Calculated properties

- tetragonal Ba3In2O6 (I4/mmm), uniaxial strain ∥ [110]: +2%, transverse dimensions constant: PBEsol calculated smallest valence-to-conduction band gap at the same k-point 1.370 eV
- cubic antiperovskite Ca3GeO, [001] axis strained uniaxially by +0.75%: HSE06 (remark: without LO-TO splitting) highest phonon wavenumber at q = 0 (without LO–TO splitting) 338 1/cm
- GeSbTe3 (R3m): LDA mean atomic volume 28 Å^3/atom
- Ba2SrPbPt2O6 (Cm), -0.8% biaxial strain in the (010) plane: r2SCAN mean atomic volume 16 Å^3/atom
- orthorhombic Sr2AgHg (Amm2): HSE06 calculated bandgap energy 0.0 eV
- Ga5AlN2P4 (P3m1), +1.6% biaxial strain in the (11-20) plane, other dimensions held: r2SCAN calculated bandgap energy 0.0 eV
- monoclinic Pb2SiGe3 (Cm): PET-OMAD-S (machine-learned potential) compression modulus 48 GPa
- trigonal Co2PdAl3 (P-3m1): PBEsol compression modulus 179 GPa
- V2NbFe (P4/mmm): MS0 (remark: doubtful) calculated bandgap energy 0.0 eV
- trigonal In2Al2AsP3 (P3m1): PBEsol formation energy per atom -0.3 eV/atom
- trigonal HfZrSe2Te2 (P-3m1), (0001) in-plane biaxial strain of +1%, no out-of-plane cell relaxation: rVV10 DOS within ~0.2 eV of EF 0.259 states/eV per atom, E_strained − E_unstrained 1.881 meV atom⁻¹, mean in-plane stress (negative in compression) 1.056 GPa
- orthorhombic BaZn3O4 (Cmmm): r2SCAN formation energy per atom -1.7 eV/atom